Calculated properties

When TaPd2Zn (space group P4/mmm) is calculated with DFT (r2SCAN), the elastic constant (C11) is 311 GPa, the elastic constant (C12) is 109 GPa, the elastic constant (C13) is 156 GPa, the elastic constant (C33) is 237 GPa, the elastic constant (C44) is 108 GPa and the elastic constant (C66) is 47.2 GPa.